DFT results

When MgHf3Mo (P213) is calculated with r²SCAN, the cell volume per atom is 20.2 Å³ per atom.

When Ag2 Ga1 Zr1 (Cmcm) is calculated with r²SCAN, the cell volume per atom is 18.4 Å³ per atom.

We ran r²SCAN+rVV10 on BeAl2Sn2N4 (P21/m) and found that its cell volume per atom is 12.9 Å³ per atom.

When Ti2FeN (P4/nmm) is calculated with r²SCAN, the cell volume per atom is 11.4 Å³ per atom.

We ran r²SCAN on Ta3 V1 (P2$_{1}$/m) (non-spin-polarized) and found that its cell volume per atom is 17.1 Å³ per atom.

When Ge2 In2 Te5 (P1) is calculated with r²SCAN+rVV10, the cell volume per atom is 31.9 Å³ per atom.

We ran r²SCAN+rVV10 on C1 O6 Si2 (C2/c) and found that its cell volume per atom is 12.3 Å³ per atom.

We ran r²SCAN+U+rVV10 on NdNi2SbO6 (P63/m) and found that its cell volume per atom is 11.6 Å³ per atom.